Simulation summary

When the reaction O-Sn(tBu)(NMe2)2* + H2O → O-Sn(tBu)(NMe2)(OH)* + HNMe2 (co-reactant's ligand exchange; following O-H* + Sn(tBu)(NMe2)3 → O-Sn(tBu)(NMe2)2* + HNMe2; the grafted Sn is bonded to one O of the surface) on (101) surface of α-cristobalite SiO2 with 4.9 Q³ silanols per nm² (simulation box cross-sectional area: 1.63 nm2) is calculated with r²SCAN+rVV10 (remark: not checked against measurements), the ΔE_ads of the pre-reaction complex (negative when bound) is -0.74 eV, the ΔE from infinitely separated reactants to infinitely separated products is -0.08 eV, the reaction energy from separated reactants to separated products at the most favorable site found is -0.35 eV, the energy of the adsorbed products relative to the separated reactants, prior to desorption is -0.81 eV and the ΔE_des (gaseous product) is 0.73 eV.